First-principles data

Compound, Symmetry, System, Functional, Result
Mg3Zn3S2Se4, No. 31, 2 + 2 superlattice, r2SCAN, Mg–neighbour distance averaged over the 4 closest atoms 2.518 angstrom
MgCdZn2S3Te, No. 25, 3 + 3 superlattice, PBE, Mg–neighbour distance averaged over the 4 closest atoms 2.519 angstrom
MgZnCd2Se4, No. 7, 2 + 2 superlattice, PBE, Mg–neighbour distance averaged over the 4 closest atoms 2.623 angstrom; Zn–neighbour distance averaged over the 4 closest atoms 2.517 angstrom